Relaxed structures from a DFT study of Al on Zr's site next to Al on Zr's site in ZrO2 (P21/c)

They can include metastable forms, forms that only their symmetry keeps from distorting, and reference structures, such as a clean host or a free molecule. Many lattices were held, and may come from another functional. Learned potentials proposed many of the starting structures, and made any amorphous part.

A supercell with the defect (2 Al, 96 O and 46 Zr atoms, charge -1, net moment 1 μB), relaxed in HSE06:
144
Lattice="-4.2917 -10.4497 -5.2508 4.2917 -10.4497 5.2508 -11.1685 5.2249 5.2802" pbc="T T T"
Zr -3.382 -10.242 -3.718
O -4.942 -9.108 -2.741
O -4.492 -6.57 -2.474
O -4.52 -11.787 -2.418
O -2.598 -4.296 -1.861
O -2.61 -14.761 -1.841
O -7.771 -9.526 -1.83
O -2.6 -9.537 -1.825
Zr -6.078 -10.681 -1.478
Zr -6.04 -5.433 -1.509
Zr -3.809 -13.287 -1.074
Zr -3.808 -8.065 -1.088
Zr -8.974 -8.046 -1.089
O -2.091 -17.415 -0.8
O -7.283 -12.168 -0.759
O -2.088 -12.154 -0.762
O -12.473 -6.901 -0.761
O -7.26 -6.919 -0.772
O -2.101 -6.918 -0.763
O -0.258 -19.757 -0.165
O -0.238 -3.957 -0.177
O -5.366 -14.42 -0.115
O -0.216 -14.412 -0.127
O -10.543 -9.171 -0.124
O -5.368 -9.177 -0.107
O -0.203 -9.19 -0.116
O -10.538 -3.952 -0.106
O -5.353 -3.941 -0.121
O -10.105 -6.494 0.135
O -4.947 -11.73 0.172
O -4.929 -6.494 0.16
O -3.029 -13.972 0.802
O -3.019 -8.757 0.796
O -8.199 -8.732 0.788
O -13.383 -3.518 0.804
O -8.205 -3.509 0.814
O -3.021 -3.525 0.775
Zr -1.328 -18.078 1.115
Zr -6.539 -12.874 1.12
Zr -1.32 -12.84 1.122
Zr -11.685 -7.614 1.103
Zr -6.503 -7.605 1.123
Zr -1.309 -7.633 1.121
Zr -11.663 -2.384 1.109
Zr -6.501 -2.376 1.13
Zr -1.339 -2.372 1.15
Zr -4.24 -15.463 1.535
Zr 0.939 -15.428 1.503
Zr 1.021 -10.269 1.542
Zr -9.415 -10.223 1.532
Zr -4.245 -10.229 1.548
Zr -9.408 -5.005 1.545
Zr -4.24 -4.988 1.542
Zr 0.921 -4.979 1.498
Zr -4.257 0.215 1.547
O -2.532 -16.597 1.843
O -7.706 -11.363 1.843
O -7.715 -0.877 1.848
O -2.527 -11.36 1.861
O -12.836 -6.122 1.892
O -7.697 -6.12 1.852
O -2.532 -6.148 1.854
O -2.56 -0.914 1.897
O -5.81 -14.345 2.511
O -0.639 -14.329 2.498
O -10.983 -9.081 2.509
O -5.802 -9.102 2.513
O -0.535 -9.15 2.501
O -10.962 -3.851 2.524
O -5.804 -3.877 2.513
O -0.639 -3.896 2.5
O -5.816 1.355 2.499
O -5.375 -17.008 2.751
O -5.371 -11.799 2.782
O -0.174 -11.795 2.764
O -10.51 -11.697 2.792
O -5.371 -6.552 2.812
O -0.199 -6.61 2.766
O -10.507 -6.547 2.779
O -10.532 -1.285 2.782
O -5.383 -1.331 2.769
O -3.47 -14.771 3.422
O -8.617 -14.748 3.428
O 1.859 -9.684 3.376
O -8.638 -9.557 3.386
O -3.457 -9.53 3.416
O -3.448 -4.307 3.4
O -8.694 0.949 3.422
O -8.652 -4.35 3.452
Zr -6.958 -15.895 3.732
Zr -6.947 -10.689 3.738
Zr -1.767 -10.68 3.741
Zr -1.752 -5.472 3.731
Zr -6.98 -0.193 3.717
Zr -12.078 -10.666 3.758
Zr -6.959 -5.497 3.796
Zr -12.063 -5.445 3.771
Zr -12.098 -0.223 3.762
Zr -9.865 -13.308 4.147
Zr 0.556 -8.138 4.131
Zr -9.958 2.52 4.124
Zr -4.682 -13.285 4.171
Zr 0.549 -13.245 4.167
Zr -9.828 -8.076 4.154
Zr -4.707 -8.054 4.189
Zr -4.69 -2.869 4.179
Zr -9.835 -2.827 4.169
O -8.09 -7.045 4.438
O -8.148 -12.162 4.481
O -2.97 -12.158 4.481
O 2.235 -12.068 4.521
O -3 -6.903 4.495
O -8.144 -1.7 4.459
O -6.304 -9.179 5.12
O -1.061 -9.185 5.111
O -6.255 -4.014 5.132
O -10.956 -11.748 5.418
O -5.811 -11.71 5.4
O -0.635 -11.718 5.396
O -10.894 -6.511 5.428
O -0.627 -6.516 5.381
O -10.938 -1.277 5.416
O -5.805 -1.274 5.387
O -5.887 -6.623 5.527
O -10.906 3.869 5.577
O -8.992 -8.81 5.994
O -3.889 -8.775 6.008
O 1.274 -8.782 6.015
O -3.933 -3.564 6.044
O -9.08 1.714 6.033
Al -7.39 -7.837 6.092
O -9.036 -3.532 6.054
Zr -2.217 -7.596 6.356
Zr -7.346 -2.352 6.375
Zr -5.157 -10.152 6.802
O -8.396 -6.403 6.877
Zr -5.254 -5.052 6.853
O -8.563 -11.365 7.129
O -3.484 -6.189 7.144
O -8.564 -0.894 7.117
O -6.651 -8.838 7.629
O -6.583 -3.687 7.709
O -6.485 -6.198 8.318
Al -7.858 -5.439 9.29
